Calculated properties

Sb3GaSe2Te4 (Cm, monoclinic) by GGA-PBEsol (remark: doubtful) => DOS near EF (about ±0.2 eV) 0.109 states/eV per atom